DFT results

Task: estimate the HSE06, as a correction to r2SCAN result for the (010) surface of Sn2Ta2O7 [Cmc21] (atoms: as cut).
Answer: ionisation energy calculated with HSE06 5.43 eV and EA (HSE06) 2.59 eV

Q: What does r²SCAN give for Hf3SiN2 [P6_3/mmc, No. 194]?
A: The crystallographic density Dx is 11.99 g/cm^3, the decomposition energy ΔEd (compound minus competing phases) is 149 meV/atom, the cohesion energy is 6.97 eV atom⁻¹ and the DOS at the Fermi level is 0.27 per eV per atom.

Task: estimate the r²SCAN result for a neutral Zr vacancy in Zr2Si [I4/mcm].
Answer: formation energy of a vacancy of the most electropositive element 4.52 eV and change in net magnetic moment per vacancy 2.22 μB

Task: estimate the r²SCAN result for a (114) slab of Ti4NiC2 [I4/mmm, No. 139].
Answer: E_vac − EF 3.3 eV